First-principles data

According to r²SCAN molecular dynamics, one impact of a neutral 6.8 eV Xe atom on bare Pt(111) (incident at 45° from the normal, on a line that passes 0.94 Å from Pt at the top and 1.90 Å from Pt at the top, slab at 0 K, depths below the host's highest atom, negative above it) (remark: one trajectory, not a mean) has a kinetic energy of the projectile (at 1.3 fs) of 6.87 eV, a kinetic energy of the projectile (at 24 fs) of 6.90 eV, a kinetic energy of the projectile (at 44.4 fs) of 6.93 eV, a kinetic energy of the projectile (at 64.8 fs) of 6.82 eV, a kinetic energy of the projectile (at 85.7 fs) of 6.02 eV and a kinetic energy of the projectile (at 103.9 fs) of 4.84 eV.